Simulation summary

CHGNet 0.3.0 (machine-learned potential) predicts that Pb2HfSnO6 [Pmm2] (+3.6% biaxial strain in the (001) plane, other dimensions held) has an elastic strain energy of 28.02 meV/atom and a mean biaxial stress (tension positive) of 8.216 GPa.
DFT-r2SCAN predicts that Li₂Ti₇Cr₂O₁₉ [C2/m] has a largest atomic spin magnetic moment of 2.130 μB.
DFT-PBEsol predicts that InGaAlAs3 [Cm] (+0.5% uniaxial strain along [001]) has a theoretical smallest valence-to-conduction band gap at the same k-point of 0.494 eV.
MACE-MPA-0 (machine-learned potential) gives Fe₁₅Co [Pm-3m] (+2% uniaxial strain along [001], other dimensions held) an elastic strain energy of 4.255 meV/atom and a uniaxial tensile stress (negative in compression) of 5.606 GPa.
DFT-PBEsol gives W₄MoCAs₄ [P3m1] an electronic density of states near the Fermi level (within about 0.2 eV) of 0.480 states/eV per atom.
DFT-PBE predicts that YPb₂TaO₆ [P4/mmm] (at 4 GPa) has a cell volume per atom of 15 A^3/atom.
DFT-PBE predicts that VO [I4/mmm] (at 8 GPa) has an electronic density of states near the Fermi level (within about 0.4 eV) of 0.568 states/eV per atom and a largest atomic spin magnetic moment of 1.659 μB.
r2SCAN+rVV10 predicts that Ge₄SSeTe₂ [Pm] has a cell volume per atom of 25 A^3/atom.
DFT-r2SCAN gives Al3InN4 [I4/mmm] (+2.4% uniaxial strain along [001]) an elastic strain energy of 5.048 meV/atom and a uniaxial tensile stress (negative in compression) of 6.998 GPa.
DFT-PBEsol predicts that SbGaN₂ [P3m1] has a density of 5.767 g/cm³, a mean nearest-neighbour (NN) spacing of 2.019 Å, a length of lattice vector a of 3.232 Å, a lattice constant c of 6.988 Å and an avg. NN distance at the Sb site (4 neighbors) of 2.424 Å.
MACE-MPA-0 (machine-learned potential) predicts that AlNbO4 [Pnc2] (-2.25% biaxial strain in the (100) plane) has a cell volume per atom of 10 A^3/atom.
DFT (LDA) gives ZrN [P6₃/mmc] (+3% biaxial strain in the (0001) plane) a lowest optical phonon frequency at Γ (imaginary shown as negative) of 169.9 1/cm.
DFT (LDA) gives PtCoSi2 [P21/m] (remark: doubtful: it includes the strain energy of another functional's geometry) a ΔHf of -0.7 eV atom⁻¹.
DFT-PBE predicts that Y₂Ni₂In [P4/mbm] has a cell volume per atom of 20 A^3/atom.
DFT-r2SCAN gives Li3In [Fm-3m] a B0 of 25 GPa.
LAK predicts that rutile GeO2 [P42/mnm] (-2% biaxial strain in the (001) plane) has a harmonic average of the effective mass of holes over crystal directions of 1.281 m₀, an elastic strain energy of 10.53 meV/atom and a mean biaxial stress (tension positive) of -9.035 GPa.